Computed values

Task: estimate the GFN1-xTB (tight binding) result for Si3Ge5 [Pmm2] (remark: without LO-TO splitting).
Answer: ω_max(Γ) 403 1/cm

Q: What does PBEsol give for K3ClI2 [P-3m1] (-2.4% biaxial strain in the (11-20) plane)?
A: The atomic volume is 37.4 Å3/atom.

Q: What does HSE06 give for layered hexagonal ScN?
A: The calculated direct gap E_g,dir is 2.272 eV.
Experiment gives ScN (rock-salt, Fm-3m) a smallest direct gap of 2.1 eV.

Q: What does LDA give for Ge2SbInSe5 [P3m1]?
A: The harmonic mean of the directional hole effective masses is 0.241 m_0.

Q: What does EAM (force field) give for Pt [Fm-3m]?
A: The Hill shear modulus is 62.15 GPa, the polycrystalline Young's modulus (Hill) is 173.6 GPa, the elastic stiffness constant C11 is 341.9 GPa, the elastic stiffness constant C12 is 250.1 GPa, the elastic stiffness constant C44 is 76.11 GPa and the VRH Poisson's ratio is 0.397.
As measured, it has a shear modulus of 62 GPa, a Young's modulus of 170 GPa (fcc), a C11 of 346.7 GPa (fcc, 298 K), a C12 of 250.7 GPa (fcc, 298 K), a C44 of 76.5 GPa (single crystal, 300 K) and a Poisson's ratio of 0.39.

Task: estimate the PBEsol result for a nanosheet of BiSbSe3 (+1.5% biaxial strain in its plane).
Answer: ionization potential 5.77 eV

Task: estimate the PET-OMAD-S+D3(BJ) (machine-learned potential) result for Y2GaAl3N6 [P3m1].
Answer: Hill shear modulus 124.7 GPa, polycrystalline Young's modulus (Hill) 312.2 GPa, elastic stiffness constant C11 412.1 GPa, elastic stiffness constant C12 148.0 GPa, elastic stiffness constant C13 71.71 GPa and elastic stiffness constant C33 483.0 GPa

Task: estimate the SevenNet-0 (machine-learned potential) result for Cd2SeTe [R3m].
Answer: atomic volume 33.1 Å3/atom

Task: estimate the vdW-DF-cx result for SrCaRu2O6 [P4/mmm] (remark: doubtful).
Answer: atomic volume 12.0 Å3/atom

Q: What does PBE give for VInCs4P4 [I222]?
A: The ΔH_f is -0.44 eV/atom.

Q: What does Tersoff (force field) give for ZnO [F-43m] (-0.5% biaxial strain in the (111) plane)?
A: The energy relative to the unstrained structure is 0.408 meV per atom and the average of the two in-plane principal stresses (tension taken as positive) is -1.113 GPa.

Task: estimate the GW (G0W0 from PBE) result for ZrO2 [P42/nmc] (at 6 GPa).
Answer: calculated E_gap 5.53 eV
In the lab, ZrO2 (tetragonal, P42/nmc) at ambient pressure shows a band gap of 5.8 eV.